First-principles data

the (100) triclinic Ag$_3$Zn$_4$Al$_4$ surface in P$\bar{1}$ (14.1 Å thick film) was studied in GGA-PBEsol, where its calculated energy band gap equals 0.0 eV.
Within PBEsol+DMFT, cubic MoMn$_2$Al in Fm$\bar{3}$m is found to have a maximum long-time d-shell magnetic moment in the paramagnetic phase of 1.324 μ_B and a maximum equal-time d-shell moment of 2.428 μ_B.
The (110) surface of Sc5CoGa4 in P4/mmm (6.8 Å film) was studied in HSE, where its average DOS within approximately ±0.2 eV of the Fermi level equals 0.429 states/eV per atom, its spin polarization ratio near the Fermi energy equals 14.33 % and its highest spin magnetic moment among all atomic sites equals 1.801 μ_B.
A neutral Pd vacancy (V$_\text{Pd}$) (next to 1 Au, 8 Pd and 3 Pt) in monoclinic PtPd$_6$Au$_2$ in C2/m (36 atoms per supercell) was studied in HSE, where its average DOS within approximately ±0.4 eV of the Fermi level equals 0.919 states/eV per atom.
Within HSE, a Mg dopant on a Ca site (Mg$_\text{Ca}$) in cubic BaSrCaFeO$_6$ in F$\bar{4}$3m (sublattice concentration 1/4) (remark: doubtful: it includes the strain energy of another functional's geometry) is found to have an energy of substitution of 0.5 eV.
the (110) cubic RhNiCuGa surface in F$\bar{4}$3m (8.2 Å thick film) was studied in GGA-PBEsol, where its E$_{vac}$ − E$_F$ equals 5.0 eV.
MgSc2Br6 in C2/m was studied in r2SCAN+D3(BJ), where its mean layer spacing equals 6.396 Å.
Within PET-OMAD-S (machine-learned potential), the (110) surface of In4HgTe3 in P2/c (11.1 Å film) is found to have a surface energy of 0.3 J m⁻².
Within HSE03, the (110) tetragonal ordered Zr$_{0.8}$Ti$_{0.2}$N surface in I4/m (20.1 Å thick film) is found to have an E$_{vac}$ − E$_F$ of 2.2 eV.
Within MS-B86bl, the (001) orthorhombic Ti$_2$ZnN surface in Cmcm (8.3 Å thick film) is found to have an average DOS within approximately ±0.2 eV of the Fermi level of 0.662 states/eV per atom.
The (11-20) surface of V2SnO6 in P-31m (7.3 Å film) was studied in HSE (remark: doubtful: a missing or small moment may come from starting with too little spin, or none), where its highest spin magnetic moment among all atomic sites equals 0.000 μ_B.
Within DFT-LDA, tetragonal CsCuBr$_3$ in I4/mmm is found to have a formation energy per atom of -1.3 eV per atom.
Within r²SCAN, a Si dopant on a Sb site (Si$_\text{Sb}$) (3-fold site) in stibnite Sb$_2$S$_3$ (sublattice concentration 1/16) (remark: doubtful: it includes the strain energy of another functional's geometry) is found to have an energy of substitution of 0.4 eV.
Within PBEsol+SOC, a neutral In vacancy (V$_\text{In}$) in orthorhombic ScIn$_2$N$_3$ in Immm (30 atoms per supercell) (remark: doubtful: the moment doesn't fit the electron count, so bands are partly filled on this k-mesh) is found to have a net spin magnetisation per cell of 1.641 μ_B, a highest spin magnetic moment among all atomic sites of 0.166 μ_B and a maximum magnitude of the site-projected orbital moment of 0.001 μ_B.
Within r2SCAN+rVV10, an O dopant on a N site (O$_\text{N}$) in hexagonal Hf$_4$ZnN$_2$S in P$\bar{6}$m2 (sublattice concentration 1/8) is found to have an average DOS within approximately ±0.4 eV of the Fermi level of 0.310 states/eV per atom.
Within MS0, the (110) cubic Ta$_2$VFe surface in Fm$\bar{3}$m (10.8 Å thick film) is found to have an average DOS within approximately ±0.2 eV of the Fermi level of 0.949 states/eV per atom.
Within HSE, a neutral Zr vacancy (V$_\text{Zr}$) in cubic ZrPdNiSn in F$\bar{4}$3m (32 atoms per supercell) is found to have an average DOS within approximately ±0.4 eV of the Fermi level of 0.352 states/eV per atom.
Within HSE, a neutral Cr vacancy (V$_\text{Cr}$) in cubic Nb$_3$Cr in Fm$\bar{3}$m (32-atom supercell, Nb-rich conditions) (remark: doubtful: it includes the strain energy of another functional's geometry) is found to have an energy of formation of 3.4 eV.
Within r²SCAN, a neutral Pd vacancy (V$_\text{Pd}$) (site 1 of 2) in tetragonal IrPd$_3$ in I4/mmm (32 atoms per supercell) is found to have an average DOS within approximately ±0.4 eV of the Fermi level of 1.405 states/eV per atom.
Within r²SCAN, the (110) cubic AgInBi surface in F$\bar{4}$3m (9.6 Å thick film) is found to have a calculated energy band gap of 0.0 eV.
orthorhombic NbVMoAl in Ama2 was studied in DFT-LDA, where its average DOS within approximately ±0.4 eV of the Fermi level equals 1.148 states/eV per atom.
Within HSE, the (110) Heusler Zr$_2$TiAl surface (9.5 Å thick film) is found to have a calculated energy band gap of 0.0 eV.
Within GGA-PBEsol, cubic Cs$_2$TlRuF$_6$ in Fm$\bar{3}$m is found to have an average DOS within approximately ±0.2 eV of the Fermi level of 0.825 states/eV per atom, a spin polarization ratio near the Fermi energy of -99.98 % and a highest spin magnetic moment among all atomic sites of 0.690 μ_B.
the (11$\bar{2}$0) trigonal Cs$_2$PtF$_6$ surface in P$\bar{3}$m1 (9.3 Å thick film) was studied in GGA-PBEsol, where its E$_{vac}$ − E$_{CBM}$ equals 4.0 eV.
Within GGA-PBEsol, a Si dopant on an As site (Si$_\text{As}$) in tetragonal NaMgAsO$_4$ in I$\bar{4}$ (sublattice concentration 1/5) is found to have an energy of substitution of -2.1 eV.
Within GGA-PBEsol, tetragonal ordered Cs$_{0.5}$Rb$_{0.5}$CaAs in P4mm is found to have an electron effective mass of 0.22 m0.
Within r2SCAN+rVV10, a neutral Cl vacancy (site 1 of 2) in Mn2Cl2BrI in Cm (24-atom cell, from the pure elements) (remark: doubtful: the cell, or its vacuum, may be too small for this result) is found to have an energy of formation of 4.5 eV.
A neutral F vacancy in K4H3F in I4/mmm (32-atom cell, from the pure elements) was studied in SevenNet-l3i5+D3(BJ) (machine-learned potential), where its energy of formation equals 5.6 eV.
An I dopant on a Se site (I$_\text{Se}$) in kesterite Cu$_2$ZnSnSe$_4$ (sublattice concentration 1/20) was studied in r2SCAN+D3(BJ) (remark: doubtful), where its energy of substitution equals 0.8 eV.
the (100) orthorhombic Ta$_4$Ga$_2$N surface in Pbam (10.8 Å thick film) was studied in PET-MAD-S 1.6 (machine-learned potential), where its surface energy equals 2.9 J m⁻².
Within HSE03, A15 Cr3Rh in Pm-3n is found to have an average DOS within approximately ±0.4 eV of the Fermi level of 1.083 states/eV per atom.
Within vdW-DF3-opt1, the (010) monoclinic Sr$_2$MgPt$_2$Sn$_3$ surface in Cm (11.1 Å thick film) is found to have an E$_{vac}$ − E$_F$ of 3.9 eV.